First-principles data

crystal  symmetry  theory  energy of mixing from GeBi2Se4 and GeSb2Se4 in the R3m structure [meV/atom]
GeBiSbSe4  #6  rev-vdW-DF2  0.831